Ag₂Bi₂Cs₃Li (space group #12)
functional: HSE06 with spin-orbit coupling
offset of the lowest direct bandgap above the fundamental bandgap (HSE06 hybrid functional with spin–orbit interaction): 0.35 eV
Eg(HSE06) − Eg(HSE06+SOC): 0.23 eV